Computed values

A sheet of BiGaSe2Te was studied in HSE06@PBE, where its calculated band-gap energy equals 0.7 eV.
A sheet of Mn$_{4}$Se$_{3}$Te was studied in LDA, where its calculated band-gap energy equals 0.0 eV.